Computed values

Formula & Space group & System & Functional & Directional harmonic mean hole mass ⟨1/m$_h$*⟩⁻¹ [m_e] & Energy relative to the unstrained structure [meV per atom] & Uniaxial stress (tension positive) [GPa] \\
\hline
Ba$_3$In$_2$O$_6$ & I4/mmm & +1.5% uniaxial strain along [100] & PBEsol & 0.955 & 0.682 & 0.925 \\